Simulation summary

## F solutes at the symmetric Σ7 (21-30)[0001] tilt boundary in hcp Ru, solute coverage 1.64 atoms/nm²
PBEsol results
remark: the same calculation in r2SCAN missed its lab check
lowest segregation energy E_seg,min with respect to the most stable solute site in bulk Ru (negative if bound): -2.23 eV

## Si(100)-(2×1), with one Cl on each dimer atom, PCl3 adsorbed, 1.18 nm² cell
transition-state theory on optB88-vdW//r2SCAN+rVV10 results
remark: not checked against measurements
log10 k_des (k_des in s⁻¹) for desorption of the intact molecule at 150 °C: 12.5

## amorphous In-Ga-Zn oxide (In:Ga:Zn = 1:3:6), O atom (neighbours Ga at 1.83 Å (which has 4 O), Zn at 1.96 Å (4 O), In at 2.24 Å (6 O)), defect-free, quenched sample 4, rearranged to a lower form, 1 eV broadening, energy scale calibrated to ZnO's measured peak
LAK with a full core hole on r2SCAN geometries results
remark: not checked against measurements; a learned potential made the glass
oxygen K-edge photoabsorption cross section at peak 1 of 3: 1.08 Mb
O K-edge XANES peak height (absolute cross section, 2nd of 3 peaks): 0.47 Mb
O K-edge XANES intensity at the top of peak 3 of 3 (as a cross section): 0.52 Mb

## loss of one O atom from adsorbed HCHO to the Ir(111) surface, leaving CH2* and O*
r2SCAN+rVV10//rev-vdW-DF2 results
remark: not checked against measurements
ΔE_rxn (species adsorbed separately): -0.21 eV

## fcc Al(111)/TaN(111)/fcc Al(111) junction with 7 atomic layers of N-terminated rock-salt TaN, bottom-to-top order, 16:13:16 commensurate interface supercell (surface cells per layer), max. strain 0.5%, layer-to-layer twist of close-packed rows 14°, then 14°, top and bottom electrodes aligned
PBEsol + Landauer transport results
remark: the same calculation in r2SCAN missed its lab check on sharp joins of pure metals; an idealized interface
specific resistance (resistance × area): 7.09 fΩ m²
average electron reflection coefficient: 91.3 %
Landauer conductance per unit area: 0.1288 ×10¹⁵ S/m²

## gas-phase reaction AlMeCl2(NH2Me) → AlMeCl2 + MeNH2
a collision-limit estimate on CCSD(T)//PBE0-D3(BJ) results
remark: not checked against measurements
maximum possible log10 k∞ at 200 °C, k∞ in s⁻¹: 1.7
maximum possible log10 k∞ at 300 °C, k∞ in s⁻¹: 4.5
maximum possible log10 k∞ at 400 °C, k∞ in s⁻¹: 6.5

## the gas-phase reaction Al(CH3CH(CH2)CH3)2(hfac) → AlH(CH3CH(CH2)CH3)(hfac) + CH3C(CH2)CH3, hfac: hexafluoroacetylacetonate
ωB97M(2)//PBE0-D3(BJ) results
remark: not checked against measurements
298 K enthalpy of reaction: 108.6 kJ mol⁻¹

## 4H-SiC, silicon-site platinum, at a hexagonal (h) Si lattice site, total spin moment 1 μB in the +1 charge state and 2 μB in the 0 charge state
HSE06 results
remark: the spin is unsure
total mass-weighted distortion ΔQ (+1/0): 0.82 amu^½ Å
largest shift in atomic position between the relaxed +1 and 0 charge states: 0.08 Å

## the gas-phase dissociation WF2Cl4 → WFCl4 + F
B2GP-PLYP-D3(BJ)//ωB97X-D3(BJ) results
remark: not checked against measurements
bond strength (BDE, 0 K): 4.01 eV

## gas-phase dissociation GeMe(OMe) → GeMe + OCH3
ωB97M-V//ωB97X-D3(BJ) results
remark: not checked against measurements
bond strength (BDE, 0 K): 3.81 eV

## Ba + Au system (two neutral atoms in free space), pair energy minus the sum of the isolated-atom energies, lowest state found
scalar-relativistic PBE0 results
remark: not checked against measurements
V(r = 0.9 Å): 563.4 eV
V(r = 1 Å): 352.4 eV
V(r = 1.1 Å): 222.1 eV
V(r = 1.2 Å): 141.5 eV
V(r = 1.3 Å): 91.09 eV
V(r = 1.4 Å): 58.95 eV

## InGaZnO4 in a low-density amorphous state at 5.24 g/cm³, In atom (neighbours O at 2.09, 2.12, 2.16, 2.16 and 2.21 Å; nearest metal Ga at 3.00 Å; 4.37 Å from the defect) at interstitial H (charge 0; as H on metal; nearest metals Zn at 1.7 Å, Zn at 1.8 Å, In at 3.0 Å, Zn at 3.1 Å and Ga at 3.5 Å)
HSE06 on r2SCAN geometries results
remark: a learned potential made the glass; the structure isn't a minimum in HSE06; this form is never the stable one in HSE06
spin-up minus spin-down s-electron count in the atomic PAW sphere: -0.002 electrons
np↑ − np↓ within the atomic PAW sphere: 0.001 electrons
on-site d spin population (PAW sphere): 0.002 electrons